Calculations on the reaction MoCp(CO)* → Mo(CO)* + (Cp)* on Mo(321) with rev-vdW-DF2 (remark: the barrier may be far too high, as the path may not begin at the reactant's lowest pose; DFT didn't follow the whole path) yield a Mo-C bond length in the transition state (breaking bond) of 2.99 Å, an absolute value of the transition-state imaginary frequency, frozen slab of 52 cm-1, a Q_ads^TS (Bader, net) of -2.08 e and a ΔZPE‡ (forward) of -0.16 eV.